DFT results

At the PBEsol ΔSCF on r2SCAN+rVV10 geometries level, a Hf atom (in C2H6HfN; bonded to N, and to 4 O of the surface) of the adsorbed product of the step O-H* + (O)2Hf(NMe2)2* → (O)3Hf(NMe2)* + HNMe2 (earlier: Hf(NMe2)4 binds at O-H and loses NMe2 as HNMe2, then the grafted group loses NMe2 as HNMe2 to another O-H) on hydroxylated m-HfO2(-111) with terminal and bridging OH coverages of 2.3 and 2.3 nm⁻² (coverage 0.76 × 10¹⁴ cm⁻²) (remark: its lab check passed, but had no case like this; its calibration, in a metal, may not carry over; the product may have lower forms; less sure for a transition metal in a compound) shows a binding energy E_b of the hafnium 4f7/2 level with respect to the vacuum level of the surface without adsorbates (calibrated to one measured line) of 19.95 eV.